Calculated properties

* oxidative addition reaction Ir(Me-amd)(CO)(g) + HI(g) → IrH(Me-amd)I(CO)(g), Me-amd: N,N'-dimethylacetamidinate: ωB97M-V//ωB97X-D3(BJ) (remark: this method missed its lab check on transition metals' reaction enthalpies) enthalpy change of the reaction at 298 K -247.7 kJ/mol, reaction Gibbs free energy (T = 100 °C, p = 1 bar) -189.0 kJ/mol, reaction Gibbs free energy (T = 200 °C, p = 1 bar) -172.9 kJ/mol, reaction Gibbs free energy (T = 300 °C, p = 1 bar) -156.9 kJ/mol, reaction Gibbs free energy (T = 400 °C, p = 1 bar) -141.0 kJ/mol
* gas-phase reaction Hf(CH3O)(MeCp)2(CH3) + cyclo[OSiH2OSiH2OSiH2] → Hf(OSiH2OSiH2OSiH2OCH3)(MeCp)2(CH3), second reactant: a molecular model of a siloxane ring of three Si; surface modeled: silica: r2SCAN-D4//ωB97X-D3(BJ) (remark: not checked against measurements) enthalpy change of the reaction at 298 K -52.9 kJ/mol
* W(CH3)5(OH) + H2O → W(CH3)4(OH)2 + CH4 (gas-phase protonolysis): PW6B95-D3(BJ)//ωB97X-D3(BJ) (remark: the same calculation in ωB97M-V missed its lab check on transition metals' reaction enthalpies) enthalpy change of the reaction at 298 K -128.7 kJ/mol
* WO2Cl2 + H2S → WO(OH)(SH)Cl2 (addition, gas phase): PBE0-D3(BJ)//ωB97X-D3(BJ) (remark: not checked against measurements) enthalpy change of the reaction at 298 K -22.1 kJ/mol
* H2S oxidative addition at the (acac)Rh fragment to form (acac)RhH(SH) in the gas phase, acac: acetylacetonate: PW6B95-D3(BJ)//ωB97X-D3(BJ) (remark: the same calculation in ωB97M-V missed its lab check on transition metals' reaction enthalpies; a ground state's spin is unsure) enthalpy change of the reaction at 298 K -145.1 kJ/mol
* Rh(OH)2Cl + H2O → Rh(OH)3 + HCl (gas-phase protonolysis): ωB97M-V//ωB97X-D3(BJ) (remark: this method missed its lab check on transition metals' reaction enthalpies) enthalpy change of the reaction at 298 K 70.8 kJ/mol, reaction Gibbs free energy (T = 100 °C, p = 1 bar) 79.1 kJ/mol, reaction Gibbs free energy (T = 200 °C, p = 1 bar) 81.1 kJ/mol, reaction Gibbs free energy (T = 300 °C, p = 1 bar) 82.9 kJ/mol, reaction Gibbs free energy (T = 400 °C, p = 1 bar) 84.5 kJ/mol
* the gas-phase ligand exchange Sc(Me-amd)3 + AlH3 → ScH(Me-amd)2 + AlH2(Me-amd), Me-amd: N,N'-dimethylacetamidinate: PBE0-D3(BJ)//ωB97X-D3(BJ) (remark: not checked against measurements) enthalpy change of the reaction at 298 K -11.8 kJ/mol
* homogeneous gas reaction in which WO2Cl2 and BBr3 swap ligands to yield WO2BrCl and BBr2Cl: PBE0-D3(BJ)//ωB97X-D3(BJ) (remark: not checked against measurements) enthalpy change of the reaction at 298 K -13.5 kJ/mol
* homogeneous gas reaction in which RuOF4 and SiH(CH3)3 swap ligands to yield RuH(O)F3 and SiF(CH3)3: PW6B95-D3(BJ)//ωB97X-D3(BJ) (remark: not checked against measurements; a species has a lower, rearranged form) enthalpy change of the reaction at 298 K -188.5 kJ/mol
* insertion reaction B(CH3)3 + SiHCl → CH3B(CH3)SiHClCH3 in the gas phase: CCSD(T)//ωB97X-D3(BJ) enthalpy change of the reaction at 298 K -168.7 kJ/mol
* the gas-phase reaction Mo(N(CH3)2)4 + cyclo[NHSiH2NHSiH2] → Mo(NHSiH2NHSiH2N(CH3)2)(N(CH3)2)3, second reactant: a molecular model of a silazane ring of two Si; surface modeled: silicon nitride: ωB97M-V//ωB97X-D3(BJ) (remark: not checked against measurements; a structure keeps a stray imaginary mode) enthalpy change of the reaction at 298 K -100.1 kJ/mol, reaction Gibbs free energy (T = 100 °C, p = 1 bar) -39.2 kJ/mol, reaction Gibbs free energy (T = 200 °C, p = 1 bar) -21.8 kJ/mol, reaction Gibbs free energy (T = 300 °C, p = 1 bar) -4.4 kJ/mol, reaction Gibbs free energy (T = 400 °C, p = 1 bar) 13.1 kJ/mol
* homogeneous gas reaction in which WH(O)2Cl and SiH4 swap ligands to yield WH2(O)2 and SiH3Cl: CCSD(T)//ωB97X-D3(BJ) (remark: not checked against measurements) enthalpy change of the reaction at 298 K 69.0 kJ/mol
* gas-phase ligand exchange MoOCl3 + Al(N(CH3)2)3 → MoO(N(CH3)2)Cl2 + Al(N(CH3)2)2Cl: PBE0-D3(BJ)//ωB97X-D3(BJ) (remark: not checked against measurements) enthalpy change of the reaction at 298 K -88.4 kJ/mol
* Pt(CH3)F(CO)2 + HF → PtF2(CO)2 + CH4 (gas-phase protonolysis): PW6B95-D3(BJ)//ωB97X-D3(BJ) (remark: the same calculation in ωB97M-V missed its lab check on transition metals' reaction enthalpies) enthalpy change of the reaction at 298 K -4.8 kJ/mol
* gas-phase abstraction Rh(EtCp)(cod) + CH3 → Rh(cyclo[C(CH2CH2)CHCHCHCH])(cod) + CH4, cod: 1,5-cyclooctadiene: PBE0-D3(BJ)//ωB97X-D3(BJ) (remark: the same calculation in ωB97M-V missed its lab check on transition metals' reaction enthalpies) enthalpy change of the reaction at 298 K -17.4 kJ/mol
* gas-phase abstraction Rh(EtCp)(CO)2 + Br → Rh(cyclo[C(CHCH3)CHCHCHCH])(CO)2 + HBr: PW6B95-D3(BJ)//ωB97X-D3(BJ) (remark: the same calculation in ωB97M-V missed its lab check on transition metals' reaction enthalpies) enthalpy change of the reaction at 298 K -4.9 kJ/mol
* the gas-phase insertion SiH(CH3)3 + SiCl2 → CH3SiH(CH3)SiCl2CH3: r2SCAN-D4//ωB97X-D3(BJ) enthalpy change of the reaction at 298 K -168.0 kJ/mol
* gas-phase protonolysis MoOCl3 + (CH3)2NNH2 → MoO(CH3N(CH3)NH)Cl2 + HCl: r2SCAN-D4//ωB97X-D3(BJ) (remark: the same calculation in ωB97M-V missed its lab check on transition metals' reaction enthalpies) enthalpy change of the reaction at 298 K -43.9 kJ/mol
* gas-phase ligand exchange GaF3 + Si(CH3)3(N(CH3)2) → Ga(N(CH3)2)F2 + SiF(CH3)3: r2SCAN-D4//ωB97X-D3(BJ) (remark: not checked against measurements) enthalpy change of the reaction at 298 K -78.5 kJ/mol
* homogeneous gas reaction in which RhCl(PF3)2 and Al(C2H5)3 swap ligands to yield Rh(C2H5)(PF3)2 and Al(C2H5)2Cl: PBE0-D3(BJ)//ωB97X-D3(BJ) (remark: not checked against measurements) enthalpy change of the reaction at 298 K -109.5 kJ/mol
* the gas-phase protolysis Si(CH3)4 + N2H4 → Si(CH3)3(NHNH2) + CH4: ωB97M-V//ωB97X-D3(BJ) enthalpy change of the reaction at 298 K -61.1 kJ/mol, reaction Gibbs free energy (T = 100 °C, p = 1 bar) -62.5 kJ/mol, reaction Gibbs free energy (T = 200 °C, p = 1 bar) -62.6 kJ/mol, reaction Gibbs free energy (T = 300 °C, p = 1 bar) -62.7 kJ/mol, reaction Gibbs free energy (T = 400 °C, p = 1 bar) -62.7 kJ/mol
* the gas-phase insertion GaF3 + SiHCl → Ga(SiHClF)F2: CCSD(T)//ωB97X-D3(BJ) enthalpy change of the reaction at 298 K -271.9 kJ/mol
* In(CH3)Cl2 + HCl → InCl3 + CH4 (gas-phase protonolysis): PBE0-D3(BJ)//ωB97X-D3(BJ) enthalpy change of the reaction at 298 K -100.9 kJ/mol
* gas-phase protolysis MoH(NH2)Cp2 + NH3 → Mo(NH2)2Cp2 + H2: PBE0-D3(BJ)//ωB97X-D3(BJ) (remark: the same calculation in ωB97M-V missed its lab check on transition metals' reaction enthalpies) enthalpy change of the reaction at 298 K 63.2 kJ/mol